First-principles data

Calculations on MnPt5Au2 in I4/mmm with r2SCAN yield a slope of ln(magnetic moment) vs. ln(volume) of 0.42 and a bulk modulus −V(∂P/∂V) of 211 GPa. With r2SCAN+U, we obtain for the manganese indium tantalum oxide Mn2InTaO6 in R3 a slope of ln(magnetic moment) vs. ln(volume) of 0.09 and a bulk modulus −V(∂P/∂V) of 174 GPa. With r2SCAN, we obtain for the yttrium zinc arsenide Y2ZnAs in Amm2 a slope of ln(magnetic moment) vs. ln(volume) of -1.08 and a bulk modulus −V(∂P/∂V) of 78.2 GPa. With r2SCAN+U, we obtain for the iron palladium fluoride FePd2F8 in C2/m a slope of ln(magnetic moment) vs. ln(volume) of 0.04 and a bulk modulus −V(∂P/∂V) of 44.4 GPa. With r2SCAN, we obtain for EuPdGa3 intermetallic in Cmcm a slope of ln(magnetic moment) vs. ln(volume) of 0.04 and a bulk modulus −V(∂P/∂V) of 82.0 GPa. Calculations on the cobalt palladium telluride CoPd2Te4 in C2/m with r2SCAN yield a slope of ln(magnetic moment) vs. ln(volume) of 2.44 and a bulk modulus −V(∂P/∂V) of 68.8 GPa. With r2SCAN, we obtain for the europium nickel antimonide EuNi2Sb2 in I4/mmm a slope of ln(magnetic moment) vs. ln(volume) of 0.02 and a bulk modulus −V(∂P/∂V) of 80.2 GPa. With r2SCAN, we obtain for the samarium manganese boride SmMnB4 in Pbam (remark: 4f moments left out) a slope of ln(magnetic moment) vs. ln(volume) of 2.33 and a bulk modulus −V(∂P/∂V) of 175 GPa. With r2SCAN, we obtain for Ti6IrSn intermetallic in Pm-3 a slope of ln(magnetic moment) vs. ln(volume) of 11.4 and a bulk modulus −V(∂P/∂V) of 141 GPa. With r2SCAN, we obtain for V6WRu intermetallic in Amm2 a slope of ln(magnetic moment) vs. ln(volume) of 23.0 and a bulk modulus −V(∂P/∂V) of 224 GPa. Calculations on ScMgHfFe intermetallic in P4mm with r2SCAN yield a slope of ln(magnetic moment) vs. ln(volume) of 1.44 and a bulk modulus −V(∂P/∂V) of 66.7 GPa. Calculations on Sc5MgAl3 in P63/mcm with r2SCAN yield a slope of ln(magnetic moment) vs. ln(volume) of 0.57 and a bulk modulus −V(∂P/∂V) of 70.6 GPa.